{"formula": "Au5MnY3", "sg": "No. 148", "xc": "GGA-PBE", "largest local spin magnetic moment μ_spin [Bohr magnetons]": 3.940}
{"formula": "2H-SSeW", "sg": "No. 186", "xc": "PET-MAD-S 1.6+D3(BJ) (machine-learned potential)", "lowest zone-center optical phonon frequency (negative if imaginary) [cm^-1]": 25.13}
{"formula": "BaFeLa2O6", "sg": "No. 148", "xc": "rSCAN", "magnetic moment per atom [μ_B/atom]": 0.40}
{"formula": "Na2CaOF2", "sg": "P4/mmm", "case": "+1% biaxial strain in the (001) plane", "xc": "GGA-PBEsol", "remark": "without LO-TO splitting", "highest-frequency Γ mode without LO–TO splitting [cm^-1]": 405}
{"formula": "InN4ScY2", "sg": "No. 10", "case": "-0.8% biaxial strain in the (001) plane", "xc": "GGA-PBEsol", "lowest zone-center optical phonon frequency (negative if imaginary) [cm^-1]": 105.0}
{"formula": "γ-CuI", "sg": "F-43m", "xc": "GW (G₀W₀@PBE)", "theoretical bandgap energy [eV]": 1.72, "lab value": "band gap = 3.0 eV (approximate)"}
{"formula": "CuFeC2O6", "sg": "R-3", "xc": "r²SCAN+rVV10", "volume [Å3/atom]": 9.3}
{"formula": "Y2GeO5 (yttrium oxyorthogermanate)", "sg": "No. 15", "xc": "GGA-PBEsol", "electron effective mass m* [m_0]": 0.46}
{"formula": "BiNb", "sg": "No. 109", "case": "+1.6% biaxial strain in the (001) plane, other dimensions held", "xc": "PW91", "strain energy Es [meV atom⁻¹]": 9.619, "average in-plane stress (tensile positive) [GPa]": 4.067}
{"formula": "K3O8Ta", "sg": "No. 121", "case": "-0.8% biaxial strain in the (001) plane", "xc": "PET-OMAD-S (machine-learned potential)", "volume [Å3/atom]": 14.8}
{"formula": "AsCa4O3Rb", "sg": "No. 187", "xc": "MACE-MPA-0 (machine-learned potential)", "GH [GPa]": 12.36, "polycrystalline Young's modulus (Hill) [GPa]": 32.89, "elastic tensor component C11 [GPa]": 85.99, "elastic tensor component C12 [GPa]": 53.98, "elastic tensor component C13 [GPa]": 11.31, "elastic tensor component C33 [GPa]": 29.74}
{"formula": "SrSe (strontium monoselenide)", "sg": "No. 225", "case": "on the lattice of SrTe", "xc": "r²SCAN", "compression modulus [GPa]": 17, "lab value": "unstrained SrSe (6-coordinated): bulk modulus = 45.2 GPa"}
{"formula": "MoS4Sn", "sg": "No. 10", "xc": "r²SCAN+rVV10", "DOS within ~0.2 eV of EF [states/eV per atom]": 0.361}
{"formula": "BrCuMgP", "sg": "No. 160", "xc": "PBE+D3(BJ)", "DOS within ~0.2 eV of EF [states/eV per atom]": 0.292, "average Fermi velocity [10⁵ m/s]": 5.687}
{"formula": "ZrSiC2", "sg": "P3m1", "xc": "SevenNet-0 (machine-learned potential)", "ΔEf [eV per atom]": -0.13}
{"formula": "AlBN2", "sg": "P3m1", "case": "-3.6% biaxial strain in the (0001) plane", "xc": "GGA-PBEsol", "volume [Å3/atom]": 7.7}
{"formula": "TaNbP2", "sg": "Pmmn", "xc": "GGA-PBE", "DOS within ~0.2 eV of EF [states/eV per atom]": 0.617}
{"formula": "GePtRuSi", "sg": "No. 6", "xc": "PET-OMat-S (machine-learned potential)", "remark": "without LO-TO splitting", "highest-frequency Γ mode without LO–TO splitting [cm^-1]": 395}
{"formula": "Ga2Ta3", "sg": "No. 127", "case": "on the lattice of Be2Ta3", "xc": "r²SCAN", "DOS within ~0.2 eV of EF [states/eV per atom]": 0.259}
{"formula": "BaCaMg4P4", "sg": "P2/m", "case": "on the lattice of BaCaMg4As4", "xc": "GGA-PBEsol", "theoretical bandgap energy [eV]": 1.18}
{"formula": "ordered MgSe0.4Te0.6", "sg": "No. 12", "case": "+2.25% shear strain between [100] and [010]", "xc": "GGA-PBE", "lowest zone-center optical phonon frequency (negative if imaginary) [cm^-1]": 39.70}
{"formula": "Al6AsP5", "sg": "No. 156", "xc": "SevenNet-0 (machine-learned potential)", "compression modulus [GPa]": 84}
{"formula": "GeNi3Si2Ti3", "sg": "No. 174", "xc": "GGA-PBE", "theoretical bandgap energy [eV]": 0.00}
{"formula": "MgZn", "sg": "P63/mmc", "xc": "MACE-MPA-0 (machine-learned potential)", "volume [Å3/atom]": 18.2}